DFT results

compound  space group  case  method  remark  result
tetragonal Rb2TeBr6  I4/m  -  r2SCAN+rVV10  -  mean on site force constant (Rb) 16 N/m; mean on site force constant (Te) 184 N/m; mean on site force constant (Br) 48 N/m
half-Heusler NbIrGe  F-43m  -  r2SCAN + SOC  The undoped crystal's own electrons and holes change the coefficient by 10 μV/K or more up to 10¹⁹ per cm³ at 900 K, and the second set's often at heavier doping and lower temperature too. Those values hang on the gap, and on giving electrons and holes the same relaxation time. HSE06 gives these bands a gap of 1.27 eV  undoped Seebeck coefficient (600 K) -344 μV/K; undoped Seebeck coefficient (900 K) -213 μV/K
Zn2SiO4  I-42d  -  r²SCAN  without LO-TO splitting  highest zone-center phonon frequency 926 cm⁻¹
Ni2GaSbO6  R3  at 300 K  r2SCAN+U  -  lattice thermal conductivity (a) 13 W/(m K); lattice thermal conductivity (b) 13 W/(m K); lattice thermal conductivity (c) 14 W/(m K)